CuInMg2S4 (No. 121) by r2SCAN → E_form -1.13 eV/atom
Mn2Sc (No. 63) by r2SCAN → E_form -0.13 eV/atom
CH4 (No. 217) by r2SCAN+D4 → E_form -0.26 eV/atom
Cr2Ni9Ti (No. 139) by r2SCAN → E_form -0.12 eV/atom
SiW2 (No. 70) by PBEsol → E_form -0.21 eV/atom
La2P4Pd3 (No. 115) by r2SCAN → E_form -1.13 eV/atom
Ir3SiZn2 (No. 65) by r2SCAN → E_form -0.46 eV/atom
AsNi2Y5 (No. 140) by r2SCAN → E_form -0.59 eV/atom
Fe5Ge2 (C2/m) by r2SCAN → E_form -0.01 eV/atom
CaLaNi (No. 63) by r2SCAN → E_form -0.17 eV/atom
HfTi3As2 (I4mm) by r2SCAN → E_form -0.95 eV/atom
AgGaO8Se2 (No. 12) by r2SCAN+rVV10 → E_form -0.94 eV/atom